Calculated properties

- non-crystalline In–Ga–Zn oxide with [In]:[Ga]:[Zn] = 2:1:3, Ga atom (bonded to 4 O; 2.33 Å from the defect) at an O vacancy holding two H (charge +2; as one H on metal and a hydroxyl; the missing O was bonded to 1 Ga and 3 Zn; nearest metals Zn at 1.9 Å, Zn at 2.0 Å, Zn at 2.3 Å, Ga at 3.1 Å and Zn at 3.4 Å): DFT (r2SCAN) (remark: such values missed their lab check; a learned potential made the glass) quadrupole coupling C_Q of ⁷¹Ga -19.6 MHz, field-gradient asymmetry η 0.50
- α-cristobalite SiO2(101) with 4.9 single silanols per nm², O atom (in C5H15N2O3Sn; bonded to C and O) of the adsorbed product of the step O-SnMe(NMe2)2* + O3 → O-Sn(NMe2)2(OOOMe)* (earlier: SnMe(NMe2)3 binds at O-H and loses NMe2 as HNMe2), coverage 0.61 per nm²: r²SCAN on r²SCAN+rVV10 geometries (remark: the product may have lower forms) Bader charge of O (ground state) -0.60 e, Bader charge of O (with the core hole, counting its charge) -0.35 e, adsorbate's gain of Bader electrons with the core hole (which overstates the charge transfer) 0.10
- cubic Sc2O3 [Ia-3], interstitial Au, with the pure elements as reservoirs: hybrid DFT (HSE06) (remark: a lower state may be missing; not checked against measurements) formation energy with Fermi level in mid gap 5.83 eV, most stable charge with Fermi level in mid gap 1 e, formation energy with Fermi level at valence band top (charge +4) -0.20 eV, formation energy with Fermi level at valence band top (charge +3) 0.32 eV, formation energy with Fermi level at valence band top (charge +2) 1.45 eV, formation energy with Fermi level at valence band top (charge +1) 2.97 eV
- 5-atom magnesium cluster supported on monolayer PtSe<sub>2</sub> in the 1T phase, prior to any reaction with the substrate: r²SCAN+rVV10 (remark: this method missed its lab check; rests on an intact structure that is metastable against reacting with the surface; the flat form isn't level) energy of the heaped or upright form less the flat-lying form 0.03 eV
- gaseous Cu(nacnac)(PF3), name: (N,N'-dimethyl-2,4-pentanediiminato)(trifluorophosphine)copper: G0W0@ωB97X-D3(BJ)//ωB97X-D3(BJ) (remark: not checked against measurements) binding energy of occupied level 19 (counted from the highest, with levels of like energy grouped) 15.7 eV, binding energy of occupied level 20 (counted from the highest, with levels of like energy grouped) 15.9 eV, binding energy of occupied level 21 (counted from the highest, with levels of like energy grouped) 16.1 eV, binding energy of occupied level 22 (counted from the highest, with levels of like energy grouped) 16.3 eV, binding energy of occupied level 23 (counted from the highest, with levels of like energy grouped) 16.9 eV, binding energy of occupied level 24 (counted from the highest, with levels of like energy grouped) 17.5 eV
- amorphous InGaO_x (In/Ga = 1/1), Ga atom (bonded to 5 O; 2.66 Å from the defect) at an O vacancy with one H 3.0 Å away (charge +1; as H on metal; the missing O was bonded to 2 In and 2 Ga; the metals nearest to the vacant site are In at 2.2 Å, Ga at 2.4 Å, Ga at 2.4 Å, In at 2.8 Å and Ga at 3.4 Å): DFT (r2SCAN) (remark: such values missed their lab check; a learned potential made the glass; the sign means little, as η is near 1) quadrupole coupling C_Q of ⁷¹Ga 13.5 MHz, field-gradient asymmetry η 0.90
- Ge4SeS3 [P-1], interstitial Si, an ordered alloy: r²SCAN+rVV10 Bader charge of the Si atom (defect charge +4) 2.54 e, Bader charge of the Si atom (defect charge +2) 1.90 e, Bader charge of the Si atom (defect charge -2) 0.65 e
- CHCHNCH adsorbed on Al-terminated NiAl(100): rev-vdW-DF2 (remark: this method missed its lab check) formation energy (against CH4(g), NH3(g) and H2(g)) 2.75 eV
- non-polar orthorhombic (Pbcn) HfO2 with Mg on 3.12% of the cation sites and Mo on 3.12% of the cation sites, stress-free, one quasi-random Hf30MgMoO64 cell: r²SCAN+rVV10 volume per cation site 36.24 Å³
- amorphous In-Ga-Zn oxide (In:Ga:Zn = 1:2:1), In atom (with a share of the trapped electrons; neighbours O at 2.10, 2.12, 2.26 and 2.57 Å; nearest metal Ga at 2.72 Å; 1.48 Å from the defect) at an O vacancy with one H 3.3 Å away (charge -1; as H on metal; the missing O was bonded to 2 Ga and 1 Zn; the metals nearest to the vacant site are In at 1.5 Å, Ga at 1.8 Å, Zn at 2.1 Å, In at 3.2 Å and Ga at 3.3 Å): DFT (r2SCAN) (remark: not checked against measurements; a learned potential made the glass; metals trap two of the electrons, and in HSE06 such forms are almost never as stable as charge +1; without the cell's charged background, about 0.2 eV higher per unit of positive charge; with the core hole its sign may differ) initial-state In 1s binding-energy shift (relative to its element's mean in the defect-free film) -0.01 eV, initial-state In 1s binding-energy shift (relative to the same atom without the defect) 0.40 eV
- SiH<sub>2</sub>I<sub>2</sub> on anatase TiO<sub>2</sub>(101) with a fluorinated surface of 5.2 terminal F and 5.2 bridging F per nm², molecularly adsorbed at 0.86 per nm²: HSE06-D3//r²SCAN+rVV10 (remark: not checked against measurements; at best metastable, as a reacted form is lower in r2SCAN+rVV10) adsorption energy (negative if bound) -0.66 eV
- amorphous Ga-Zn oxide (Ga:Zn = 1:1), Ga atom (neighbours O at 1.83, 1.88 and 1.90 Å; H at 1.56 Å; nearest metal Zn at 3.03 Å; 1.56 Å from the defect) at interstitial H (charge -1; as H on metal; nearest metals Ga at 1.6 Å, Zn at 2.1 Å, Ga at 2.9 Å, Zn at 3.0 Å and Zn at 3.3 Å): DFT (r2SCAN) (remark: not checked against measurements; a learned potential made the glass; usually not the lowest form at this charge; without the cell's charged background, about 0.2 eV higher per unit of positive charge; with the core hole its sign may differ) initial-state Ga 1s binding-energy shift (relative to its element's mean in the defect-free film) -0.16 eV, initial-state Ga 1s binding-energy shift (relative to the same atom without the defect) -0.26 eV